We ran HISS on O_i in polar orthorhombic HfO2 (Pca21, orthorhombic) (total spin moment of 1 μB in the +1 charge state and 0 μB in the 0 charge state) (remark: one charge is never the lowest (negative U); such values missed their lab check) and found that its vertical luminescence energy for conduction-band electron capture, initial defect charge +1 is 4.23 eV and its vertical hole photoionization energy of the defect in charge state +1 is 2.74 eV.
When the gas-phase oxidative addition of NH3 to IrH(PF3)3 to form IrH2(NH2)(PF3)3 is calculated with ωB97M-V//ωB97X-D3(BJ) (remark: this method missed its lab check on activation energies; a lower saddle may exist; strong spin-orbit coupling is left out), the transition-state enthalpy relative to the separated reactants at 298 K for the triplet pathway is 308.5 kJ/mol.